[PET-OMat-S (machine-learned potential)] B2NP (P-4m2) (remark: without LO-TO splitting): highest optical phonon frequency at Γ = 945 cm⁻¹
[HISS] Cu2CrSe4 (I-42m), ultrathin sheet, 3 layers: ionization energy = 5.66 eV